- L10 MgIn (110), 13.9 Å film: PBE surface energy per unit area 0.56 J m-2
- zinc-blende hafnium carbide (110), 3.6 Å film: LDA (remark: doubtful: it includes the strain energy of another functional's geometry) surface energy per unit area 2.27 J m-2; vs expt.: HfC (phase not stated): mean surface energy 2.13 J/m² (1723 K, multiphase equilibrium)
- CuBi2 (space group I4/mcm), (101) surface, 8.8 Å film: PBEsol surface energy per unit area 0.41 J m-2
- ordered Mg0.75Zn0.25O (010) (space group C2/m), 4.5 Å film: PBEsol surface energy per unit area 2.21 J m-2